We ran GGA-PBEsol on BaPtAs2 in P2/m and found that its density of states within about 0.2 eV of the Fermi level is 0.128 states/eV per atom, its shear modulus (Hill average) is 30.62 GPa, its Young's modulus (Hill average) is 79.02 GPa, its Drude plasma energy (mean over directions) is 2.466 eV, its resistivity times mean free path, ρλ (mean over directions) is 58.37 10⁻¹⁶ Ω m² and its Poisson's ratio (Hill average) is 0.290.
When Cd2MnS3 in P63mc (on the lattice of Cd2ZnS3) is calculated with HSE06 hybrid DFT, the largest spin moment on one atom is 4.493 μB.
As measured, unstrained GeTe (rhombohedral, R3m) has a highest zone-centre phonon of 140 cm⁻¹ (A1 mode, Raman). We ran GGA-PBEsol on α-germanium(II) telluride in R3m (+1.8% shear strain between [11-20] and [1-100]) (remark: without LO-TO splitting) and found that its top optical phonon is 124 cm-1.
We ran SCAN on TaSi3CGe3 in Pmm2 and found that its energy of formation is 0.29 eV/atom.